DFT results

formula & functional & remark & ZPE-uncorrected reaction energy (electronic energies only) [eV] & reaction free energy at 200 °C with each gas at 1 bar [eV] & reaction free energy at 300 °C with each gas at 1 bar [eV] & reaction free energy at 400 °C with each gas at 1 bar [eV] \\
\hline
reaction 1.321 TaSi2(s) + TaI5(g) → 0.4643 Ta5Si3(s) + 5/4 SiI4(g) & optB88-vdW//rev-vdW-DF2 & this method missed its lab check, putting depositions too far uphill & -0.08 & -0.26 & -0.29 & -0.32 \\